a mean-field microkinetic model on optB88-vdW//rev-vdW-DF2 (worse than guessing on published processes) run on thermal ALD of Ru on Ru(0001) from Ru(cymene)(chd), then CH3CH2I, then H2, doses: 10 Pa for 2 s then 100 Pa for 10 s then 100 Pa for 10 s, with 5 s purges, chd: 1,3-cyclohexadiene, cymene: p-cymene (remark: this model missed its lab check; the model has no sink for the precursor's carbon, so any that stays limits growth; no growth of Ru, with solid C favoured; that may be false, as this functional puts deposition too far uphill) finished: net per-cycle Ru growth at 300 °C = 0.0068 atoms/nm²
optB88-vdW//rev-vdW-DF2 run on reaction Al(C2H5)2(EtCp)* → Al(C2H5)2* + (EtCp)* on Al/Ru-terminated RuAl(110) (remark: the same calculation in rev-vdW-DF2 missed its lab check; an adsorbate's ring lies on the surface, and has nearly left its metal) finished: forward barrier Ea,fwd, referenced to the adsorbed reactant = 0.17 eV
HSE06 on r2SCAN+rVV10 geometries run on vacancy-compensated Sr-doped Hf₀.₅Zr₀.₅O₂ (monoclinic, P21/c) with 3.12% Sr on cation sites and 1.56% vacancies on O sites, clamped to the polar phase's (111) plane at 0% biaxial strain, in its own lowest orientation, one quasi-random Zr16Hf15SrO63 cell (remark: not checked against measurements; the monoclinic phase is strongly distorted) finished: film energy relative to the polar orthorhombic phase (Pca2_1) film = 21.1 meV per formula unit
r2SCAN ΔSCF on HSE06 geometries run on Si4O5N2 on Si(001), Si atom (bonded to 2 O at 1.58 to 1.64 Å and 2 N at 1.74 to 1.77 Å; bonded to the added O; 2.0 Å into the amorphous Si4O5N2 from the interface) at a Si dangling bond (backed by two N and one O) with added O (charge -1; 2.7 Å into the amorphous Si4O5N2 from the interface) in a stack (remark: atoms' shifts narrowly missed their lab check; one small model of the interface; the frozen core made Si's shifts 12% too large in test molecules; includes this model's interface dipole) finished: Si 2p binding energy minus its mean over interior atoms of the silicon without the defect = 2.36 eV
r2SCAN+rVV10//rev-vdW-DF2 run on dissociation of adsorbed Rh(hfac)(CO)₂ into adsorbed Rh(CF₃C(O)CC(CF₃)O)(CO)₂ and adsorbed H on Rh(211) carrying 5.6 preadsorbed CO per nm², 1.78 nm² cell, hfac: hexafluoroacetylacetonate (remark: the same calculation in rev-vdW-DF2 missed its lab check on clean surfaces' barriers; the slab's lower magnetic state isn't used) finished: forward barrier Ea,fwd, referenced to the adsorbed reactant = 1.02 eV, ETS relative to the gas-phase reactant = -2.30 eV
r2SCAN run on AlP (space group F4̄3m), interstitial F at the Al core of the 30° Shockley partial, Burgers vector 1/6⟨112⟩, line along ⟨110⟩, glide plane (111), core structure: glide set, with its core atoms paired along the line, one defect per 15.5 Å of line finished: d_min(F–X) in bulk, X = any neighboring atom, charge state -1 = 2.00 angstrom, Lowdin charge of F, bulk defect in charge state -1 = -0.49 e
DD-r2SCAN run on zincblende ZnSe, Zn-site Fe (Fe_{Zn}), in its lowest form at each charge (remark: not checked against measurements) finished: relaxation volume in charge state +1 with the Fermi level at the valence band maximum = 4.0 Å³, relaxation volume in charge state +1 with the Fermi level at the conduction band minimum = 15.2 Å³, slope of defect formation energy vs. (001) biaxial tensile strain, charge state +1, Fermi level at VBM = -14 meV/%, strain derivative of the defect formation energy under uniaxial tension along [110], charge state +1, Fermi level at the VBM = -7 meV/%
CCSD(T) with measured sublimation enthalpies and rev-vdW-DF2's formation energy of the solid run on reaction Ti(C6H6)2(g) + 2 SiH3N(CH3)2(g) → TiSi2(s) + C6H6(g) + 2 CH3NCH2(g) + 3 C2H2(g) + 4 H2(g) finished: enthalpy change of the reaction at 298 K = 6.94 eV
PBEsol ΔSCF on r2SCAN geometries run on Mo(110)/a-Al₂O₃/Mo(110) stack with 6.2 extra O atoms per nm², added C atom (bonded to 5 Mo at 1.97 to 2.18 Å; in the electrode's outer plane) at interstitial C (in the electrode's outer plane) in a stack (remark: atoms' shifts narrowly missed their lab check; one small model of the interface; the stack has a lower, rebuilt form; includes a wider rearrangement of the stack; the oxide's binding energies are probably too high) finished: Fermi-level-referenced C 1s binding energy (calibrated with one measured line) = 283.01 eV
r2SCAN+rVV10 run on V_O near the SiO₂/Si₀.₅Ge₀.₅(001) interface, Si₀.₅Ge₀.₅ strained to Si, 5.7 Å into the amorphous SiO2 from interface 1, total charge 0, reaction: Si-Si + a free H atom → Si• + H-Si, or a bridge of H (remark: one path at one site in one model; not checked against measurements) finished: saddle-point energy relative to the neutral site and a free H atom = -0.15 eV, final-state energy vs. neutral site plus a gas-phase H atom = -1.81 eV
G0W0@ωB97X-D3(BJ)//ωB97X-D3(BJ) run on gaseous MoO(Me-amd), name: (N,N'-dimethylacetamidinato)oxomolybdenum (remark: not checked against measurements) finished: IE of occupied level 19, numbered from the top with degenerate levels merged = 16.2 eV, IE of occupied level 20, numbered from the top with degenerate levels merged = 16.8 eV, IE of occupied level 21, numbered from the top with degenerate levels merged = 17.8 eV, IE of occupied level 22, numbered from the top with degenerate levels merged = 21.7 eV, IE of occupied level 23, numbered from the top with degenerate levels merged = 23.5 eV, IE of occupied level 24, numbered from the top with degenerate levels merged = 24.3 eV
PBEsol on HSE06 geometries run on 4H-SiC (space group P6₃mc), C-site B complexed with Si-site Mg (B_{C}–Mg_{Si}), 4H polytype, charge 0, spin 1/2, on the hexagonal site of Si and the quasi-cubic site of C, about C1 symmetry, nucleus: Si with 4 C at 1.86 to 1.89 Å, 1.86 Å from the atom with the most spin, the higher in isotropic coupling's size of 2 such (remark: this charge is never the stable one; the isotropic part lacks core polarization) finished: ²⁹Si isotropic hyperfine coupling constant = 13.8 MHz, anisotropic ²⁹Si hyperfine constant b (A∥ = a + 2b) = -0.71 MHz
r2SCAN run on arsenic vacancy (V_As) in the vicinity of the HfO₂/GaAs(110) interface, 7.1 Å into the GaAs from interface 1, the upper (110) face of GaAs against HfO2, at a site bonded to 4 Ga (remark: one site in one model; the same calculation in HSE06 missed its lab check) finished: defect effective U parameter centered on charge state +2 = -0.34 eV, defect effective U parameter centered on charge state +1 = 0.98 eV, defect effective U parameter centered on charge state 0 = -0.11 eV
RPBE//rev-vdW-DF2 run on adsorbed AlI₃ on the Al-terminated (001) surface of θ-CuAl₂ with a hexafluoroacetylacetonate (hfac) precoverage of 2.2 per nm², 1.83 nm² cell, hfac: hexafluoroacetylacetonate (remark: the same calculation in rev-vdW-DF2 missed its lab check on clean surfaces; the surface itself rearranges; the layer rearranges into a higher form than its reference, and a lower one may exist; an adsorbed state may be short-lived; the layer has a lower arrangement that the search missed; the search may have missed a lower arrangement of the layer; the clean surface's cell may differ in width; it binds differently on the clean surface) finished: coverage-induced change in adsorption energy from the clean surface (positive if weaker) = 2.18 eV
RPBE//rev-vdW-DF2 run on atomic I adsorbed on Si-terminated CoSi2(111) precovered with 9.0 Cl per nm², 1.12 nm² cell (remark: the same calculation in rev-vdW-DF2 missed its lab check on clean surfaces; the surface itself rearranges; the layer rearranges into a higher form than its reference, and a lower one may exist; may include a further rebuilding of the surface) finished: adsorbate binding energy (negative = attractive) = -0.28 eV, coverage-induced change in adsorption energy from the clean surface (positive if weaker) = 1.69 eV
r2SCAN on HSE06 geometries run on ZrHfO₄ (space group Pc), Hf-site Ta complexed with the H interstitial (Ta_{Hf}–Hᵢ), polar orthorhombic phase, Hf and Zr in alternate (001) planes, charge -1, spin 1/2, about C1 symmetry, nucleus: O with 2 Zr at 2.05 to 2.16 Å, 1 Hf at 2.06 Å and 1 Ta at 2.75 Å, 2.75 Å from the atom with the most spin finished: ¹⁷O quadrupole coupling constant = -1.18 MHz, site spin magnetisation (Voronoi-cell integration) = 0.011 electrons